Simulation summary

r2SCAN+rVV10 run on La-substituted rutile TiO2 (8-f.u. supercell, 2 La_Ti, 1 oxygen vacancy), coherent epitaxial (101) film on MoO2, most stable of the arrangements tested, P1 structure, in the ideal rutile frame (remark: this method missed its lab check; the rutile cell is probably only metastable; the rutile cell is partly reconstructed; for one orientation of the dopants; the film keeps a shear from its dopants' order; r2SCAN+rVV10 missed a lab check of how strain shifts anatase's soft mode; undoped rutile TiO2 comes out much too soft) finished: wavenumber of the soft transverse optical phonon polarised along b = 105 cm⁻¹